Al₂Ga₂InSb₅ [Imm2, orthorhombic]
functional: HSE06@PBE
theoretical smallest direct gap: 0.742 eV

InGaTe2 [R3m]
functional: PET-OMAD-S+D3(BJ) (machine-learned potential)
mean atomic volume: 30.2 Å^3/atom

Ti2TaNbO8 [Pm], +0.8% biaxial strain in the (100) plane
functional: DFT-PBEsol
unit-cell edge length a: 4.678 Å
cell length b: 2.986 Å
unit cell dimension c: 9.553 Å
density: 6.193 g cm⁻³
avg. NN distance rNN: 1.969 Å
shortest O nearest-neighbour distance: 1.929 Å

ordered Hf₀.₅Zr₀.₅O₂ [C2/m, monoclinic]
functional: DFT-PBEsol
average nearest-neighbor distance at the 6-coordinate Zr site: 2.089 Å

ScTaO4 [P21], on the lattice of YTaO4
functional: DFT-PBEsol
theoretical VBM–CBM gap: 3.16 eV

Sc₃YIn₄N₈ [P3m1, trigonal]
functional: revTPSS
mean atomic volume: 15.5 Å^3/atom

Na2Ni3VO8 [Pc]
functional: PBE+U
mean atomic volume: 11.9 Å^3/atom

Ni₂CaGe₂ [I4/mmm, tetragonal]
functional: DFT (r2SCAN)
density of states N(E) averaged over approximately EF ± 0.2 eV: 0.582 states/eV per atom